Simulation summary

## Al2O3 [P21/c], (001) surface
r2SCAN meta-GGA results
E<sub>surf</sub>: 1.6 J/m²
observed: Al2O3 (phase not stated): mean surface energy = 0.905 J/m² (face)

## K2SiO3 [Cmce]
HSE06 hybrid DFT results
theoretical direct gap E<sub>g</sub>^dir: 6.08 eV

## V<sub>13</sub>S<sub>27</sub> [P2<sub>1</sub>, monoclinic]
r2SCAN+rVV10 results
cell volume per atom: 19 A^3/atom

## CaIn(OH)S<sub>2</sub> [R-3m, rhombohedral]
HSE06+D3 results
net magnetic moment μ: 0.0 μB per atom

## thortveitite (scandium disilicate) [C2/m, monoclinic], (110) facet
G₀W₀@r2SCAN, with the vacuum from r2SCAN results
depth of the G0W0 conduction band minimum below the vacuum level at the most stable surface: 1.69 eV
G0W0 ionization potential of the most stable surface: 9.48 eV

## AlTaN<sub>2</sub> [P3m1, trigonal]
r2SCAN meta-GGA results
elastic shear modulus: 132 GPa
Young's modulus of elasticity: 339 GPa

## BiMg<sub>2</sub>TaO<sub>6</sub> [R3, rhombohedral]
r2SCAN meta-GGA results
elastic shear modulus: 69 GPa
Young's modulus of elasticity: 177 GPa

## Li<sub>5</sub>BeVSiO<sub>8</sub> [P-42m, tetragonal]
r2SCAN meta-GGA results
net magnetic moment μ: 0.0 μB per atom

## KNa<sub>3</sub>B<sub>16</sub>P<sub>20</sub> [P-4m2, tetragonal]
r2SCAN meta-GGA results
net magnetic moment μ: 0.0 μB per atom

## Mn2Co3Pt7 [P-3m1]
r2SCAN meta-GGA results
enthalpy of formation: -0.3 eV/atom

## Mg<sub>3</sub>V<sub>2</sub>O<sub>8</sub> (magnesium orthovanadate) [P4<sub>3</sub>32, cubic], (100) facet
r2SCAN meta-GGA results
E<sub>surf</sub>: 1.0 J/m²

## Fe<sub>2</sub>Pt<sub>5</sub> [C2/c, monoclinic]
r2SCAN meta-GGA results
calculated density: 17.59 g/cm3
ΔE vs. competing phases: 66 meV atom⁻¹
cohesive energy (E<sub>coh</sub>): 5.63 eV/atom
density of states at the Fermi energy: 0.68 per eV per atom